First-principles data

Crystal & Symmetry & System & Theory & DOS near E$_F$ (about ±0.4 eV) [states/eV per atom] \\
\hline
Ga1 Sb1 & R$\bar{3}$m & neutral V$_{\mathrm{Ga}}$ defect, 28 atoms per supercell & DFT (PBEsol) & 0.204 \\
SrPd4In6 & I-42m & Ag substituting for Pd, 1 in 12 & mTASK & 0.367 \\